MEAM (force field) predicts that hcp elemental manganese in P6<sub>3</sub>/mmc (at 6 GPa) has an enthalpy relative to the bcc structure of -17.37 meV/atom.